Simulation summary

With r²SCAN+rVV10, we obtain for Mg and V co-doped wurtzite AlN (25% and 12.5% of cation sites, respectively) (fully relaxed Al30Mg12V6N48 supercell, one special quasi-random structure) a mean Bader charge of Mg of 1.70 e.